Computed values

With SevenNet-l3i5 (machine-learned potential), we obtain for Al2Si2S5O in Cm a V/N of 18 Å³/atom. Calculations on the monoclinic Ag2GaS3 (010) surface in Cc (12.0 Å thick layer) with r2SCAN+D4 yield a work function φ of 6.2 eV.